Computed values

We ran r²SCAN on the hydrogen–silicon complex (H_{i}–Si_{Hf}) in monoclinic HfO2 (total magnetization (μB): 1 for q = 0, 0 for q = -1) (remark: one charge is never the lowest (negative U); one vibration describes it poorly; such barriers missed their lab check, and real ones can be far lower) and found that its classical barrier for electron capture at charge state 0 (configuration-coordinate diagram) is 0.04 eV.
We ran CCSD(T)//ωB97X-D3(BJ) on gaseous [AlI3]2 (name: aluminium triiodide dimer) (remark: not checked against measurements) and found that its IP_ad (cation rearranges during geometry optimization) is 8.60 eV, its vertical electron affinity is 0.67 eV, its adiabatic electron affinity including structural rearrangement of the anion is 2.28 eV and its vertical detachment energy of the isomerized anion is 4.34 eV.
When the vacancy–phosphorus complex (VSi–PSi) in low quartz (O2Si) (total magnetization (μB): 2 for q = +1, 1 for q = 0) is calculated with HISS (remark: such values missed their lab check), the relaxation energy in charge state +1, from the equilibrium geometry of charge state 0 is 2.54 eV and the relaxation energy in charge state 0, from the equilibrium geometry of charge state +1 is 4.67 eV.
We ran rev-vdW-DF2 on r2SCAN+rVV10 geometries on one H2 molecule in silicon-rich amorphous SiN:H network in which H makes up 13% of the atoms (Si52N56H16 cell) (at one cell's bottleneck, in a ring of 9 Si and 5 N atoms, centred 1.3 Å from the nearest atom of the undisturbed glass, closest contact H to H 1.91 Å) (remark: not checked against measurements; the glass is a bond-switching model) and found that its gas permeation barrier, taken as the maximum insertion energy along the easiest path through the glass with respect to the free gas is 1.21 eV and its diffusion energy barrier ΔE_diff (top of the easiest pathway through the glass, with the lowest-energy site as zero) is 1.36 eV.
We ran r2SCAN+rVV10 on palladium adatom on free-standing single-layer 1T-ZrS2 (remark: not checked against measurements) and found that its defect formation energy in the neutral charge state, with the Pd chemical potential set by fcc Pd is 0.47 eV.
When Ca on Ga's site next to a vacancy of Ga in beta-Ga2O3 (C2/m) (charge -1, spin 1/2, on the Ga site with 4 O at a mean 1.84 Å and the Ga site with 6 O at a mean 2.00 Å, about C1 symmetry, nucleus: Ca with 7 O at 2.16 to 2.83 Å, part of the defect, 2.37 Å from the atom with the most spin) is calculated with HSE06 (remark: the isotropic part lacks core polarization), the isotropic ⁴³Ca hyperfine coupling a is 1.35 MHz and the anisotropic ⁴³Ca hyperfine constant b (A∥ = a + 2b) is -0.17 MHz.
When an N atom (bonded to 4 Ga at 1.86 to 2.01 Å; 3.2 Å from the defect's centre; 6.1 Å into the GaN from the interface at the N face (000-1) of GaN) at an N vacancy (charge +3; 6.2 Å into the GaN from the interface at the N face (000-1) of GaN) in a stack of fully strained Al0.25Ga0.75N on (0001) GaN is calculated with PBEsol ΔSCF on HSE06 geometries (remark: atoms' shifts narrowly missed their lab check; one small model of the interface; the alloy is an ordered stand-in), the N 1s BE shift vs. the same atom without the defect is 1.14 eV, the N 1s ΔBE, initial-state part (with defect minus without, same atom) is 1.27 eV and the final-state term of ΔEB(N 1s) relative to the same atom in the defect-free model is -0.13 eV.
We ran r²SCAN on an O atom (bonded to 3 Ga; 3.17 Å from the defect) at an O vacancy holding one H (charge -1; as H on metal; the missing O was bonded to 3 Ga; nearest metals Ga at 2.0 Å, Ga at 2.2 Å, Ga at 2.2 Å, Ga at 3.4 Å and In at 3.5 Å) in amorphous indium gallium oxide with an atomic In:Ga ratio of 1:5 (remark: such values missed their lab check; a learned potential made the glass; it may ionize in a larger cell; metals trap two of the electrons, and in HSE06 such forms are almost never as stable as charge +1) and found that its C_Q(¹⁷O) is 5.40 MHz and its quadrupole asymmetry parameter η is 0.72.
When the aqueous cleavage of the Si-O bond of Si(CH3)(OH)2-OSiH3 (a cluster model of a low-k organosilicate) by H2O2 (keeping its O-O bond) (3 further explicit waters, etchant at 1 mol/L, associative path) is calculated with ωB97M-V/C-PCM//B3LYP-D4 (remark: this method missed its lab check), the Gibbs free energy of activation ΔG‡ at 25 °C for the greatest climb from the reactants or any previously reached minimum is 101.1 kJ/mol and the base-10 logarithm of the per-bond Eyring rate in s⁻¹ at 25 °C and an etchant concentration of 1 mol L⁻¹ is -4.9.
When HCO(ad) on an Ir(111) slab preloaded with 1.2 C5H4Et groups per nm² (in-plane cell area 1.61 nm²) is calculated with RPBE//rev-vdW-DF2 (remark: the same calculation in rev-vdW-DF2 missed its lab check on clean surfaces), the formation energy relative to CH4(g), H2O(g) and H2(g) is 2.00 eV.
We ran LAK ΔSCF on r2SCAN geometries on an O atom (bonded to 3 Hf at 2.08 to 2.16 Å and 1 Ti at 2.23 Å; 2.9 Å from the defect's centre; 2.2 Å into the monoclinic HfO2(010) from the electrode's outer plane) at an O vacancy (2.2 Å into the monoclinic HfO2(010) from the electrode's outer plane) in a stack of monoclinic HfO2(010) sandwiched between TiN(001) electrodes (remark: atoms' shifts narrowly missed their lab check; one small model of the interface; the stack has a lower, rebuilt form; the shift's zero is unsure by a few tenths of an eV) and found that its oxygen 1s core-electron binding energy relative to its average between 3 and 5.5 Å from the metal in defect-free monoclinic HfO2(010) is 0.20 eV.
We ran HSEsol on the titanium–lanthanum complex (TiHf–LaHf) in HfO4Si (I4_1/amd, No. 141) (ground-state structure at each charge state q) (remark: not checked against measurements) and found that its E(0/-) - E_VBM is 0.91 eV, its pressure coefficient of the (0/-1) transition level relative to the valence band maximum is 0 meV/GPa and its ∂(E_CBM − ε(0/-1))/∂P is 22 meV/GPa.
When the reaction H* + H* → H2(g) (recombinative desorption) at two bonded surface atoms (C-H and C-H) on diamond(110):H (A = 1.07 nm² per surface cell) is calculated with RPBE//r2SCAN+rVV10 (remark: r2SCAN+rVV10 missed its lab check on barriers; a spin crossing wasn't calculated; its electronic state is in doubt; the saddle may be that of another motion), the barrier height is 4.07 eV and the reverse activation energy from the adsorbed products is 1.03 eV.
We ran r2SCAN+rVV10 on rescaled PBEsol geometries on the [01-1]-oriented step edge, as found on vicinal surfaces inclined toward (111), on the (211) face of W (Im-3m, No. 229) (vicinal model: unreconstructed (433), single-height steps, terrace width = 6.4 Å) (remark: this method missed its lab check; not converged with the slab's thickness or the k-mesh; depends on the convention for the terraces' area, here their perpendicular projection) and found that its formation energy per step-edge period is 395 meV and its E_step per unit length is 88.2 meV/Å.
We ran r²SCAN on RuSi (Pm-3m, No. 221) (pulled along [111] under a steady isostatic pressure of 4 GPa, otherwise free to deform, stress and strain zeroed after pressurization) and found that its σ_true at 1% tensile strain is 2.26 GPa, its σ_true at 2.5% tensile strain is 5.72 GPa, its σ_true at 5% tensile strain is 10.9 GPa and its σ_true at 7.5% tensile strain is 15.1 GPa.
We ran optB88-vdW//rev-vdW-DF2 on the reaction Co(acac)3* → Co(CH3C(O)CHC(CH2)O)(acac)2* + H* on Co/Si-terminated CoSi(100) precovered with 1.3 acac per nm² (1.56 nm² cell, acac: acetylacetonate) (remark: the same calculation in rev-vdW-DF2 missed its lab check on clean surfaces' barriers) and found that its activation energy from the adsorbed reactant is 0.85 eV.
When interstitial H near the interfaces of HfO2 on an interfacial SiO2 layer on Si(110) (depth 6.5 Å in Si at interface 1 (top (110) Si face against SiO2), bonded to 2 Si in charge state +1 and to 1 Si in charge state -1) is calculated with HSE06 (remark: one site in one model), the total spin magnetisation in charge state -1 is 0.00 Bohr magnetons, the distance from the H atom to its nearest bonded neighbor, Si, in the -1 charge state is 1.674 Å and the IAO charge of the H atom, charge state -1 is -0.24 e.
We ran rev-vdW-DF2 on SiF2CH3* dissociation to SiFCH3* and F* on Mo/Si-terminated t-MoSi2(110) (remark: this method missed its lab check) and found that its activation energy from the adsorbed reactant is 0.62 eV.
When Mo substituting for Ti at the (113) twin boundary in C54 TiSi2 (one solute atom per 0.72 nm², with a the shortest axis and c the longest) is calculated with RPBE (remark: not checked against measurements; the fracture surfaces are metastable), the change in Griffith work of interfacial separation per solute atom (Rice-Wang, negative if embrittling), solute at the energetically preferred site on either fracture surface is -0.04 eV.
We ran LAK on r2SCAN geometries on Zn2SnO4 (P4122) with Ta on 12.5% of the Sn sites (1.5×10²¹ cm⁻³) (periodic array of neutral dopants, at the undoped r2SCAN lattice, no spin-orbit coupling) (remark: not checked against measurements) and found that its shift caused by doping in the lowest of the levels split from the top of the valence band is -0.200 eV, its spectral weight of the lowest sublevel of the split valence band edge is 10 %, its ΔE on doping of the 2nd-lowest split VBM level is -0.071 eV, its Bloch spectral weight of the second level of the split VBM in order of increasing energy is 56 %, its ΔE on doping of the third-lowest level into which the VB edge splits is 0.021 eV and its weight of the third-lowest level split from the VBM is 25 %.
When the band of the bend of GeH bonded to Ge and two Si (2 modes per cell) at the reacting site after the step O-H* + SiMe3(NMe2) → O-SiMe3* + HNMe2 on Si0.5Ge0.5(100), with OH on each dimer's Si and H on its Ge, on alternate sides of the row (in-plane cell area of 1.2 nm²) is calculated with r2SCAN+rVV10 (remark: one random arrangement of the alloy; the product may have lower forms), the intensity-weighted average harmonic wavenumber is 585 cm⁻¹ and the harmonic frequency with H replaced by D is 417 cm⁻¹.
When an O atom (neighbours Ga at 1.81 Å (which has 4 O), Zn at 1.91 Å (4 O), In at 2.24 Å (5 O); 3.52 Å from the defect) at an O vacancy holding one H (charge -1; as H on metal; the missing O was bonded to 2 In and 2 Zn; nearest metals In at 1.7 Å, In at 2.1 Å, Zn at 2.3 Å, Zn at 2.3 Å and In at 3.2 Å) in non-crystalline In–Ga–Zn oxide with [In]:[Ga]:[Zn] = 4:2:3 is calculated with r²SCAN (remark: not checked against measurements; a learned potential made the glass; metals trap two of the electrons, and in HSE06 such forms are almost never as stable as charge +1; without the cell's charged background, about 0.2 eV higher per unit of positive charge; with the core hole its sign may differ), the O 1s binding energy shift in the initial-state approximation, relative to the O mean in the pristine film is -0.30 eV and the defect-induced initial-state shift in the O 1s binding energy of the same atom is -0.73 eV.
We ran rev-vdW-DF2 on the reaction Ti(N(CH3)2)3(Cp)* → Ti(N(CH3)2)2(Cp)* + N(CH3)2* on Si-terminated TiSi(210) (axes b < c < a) (remark: this method puts whole depositions too far uphill) and found that its energy change of the surface reaction, each species adsorbed on its own is -1.47 eV.
We ran r2SCAN+rVV10 on a lone W atom adsorbed on Cu(110) with both in-plane lattice constants expanded by 1.5% (remark: functionals disagree on its spin) and found that its distance to the closest Cu atom at the transition state for the easiest surface hop is 2.44 Å, its hTS of the easiest hop (zero at the clean surface's outermost atom) is 0.99 Å, its atoms-in-molecules (AIM) charge at the saddle point of the minimum-barrier hop is 0.31 e and its abs(ms) of the adatom from Hirshfeld partitioning, saddle point of the lowest-barrier hop is 2.57 Bohr magnetons.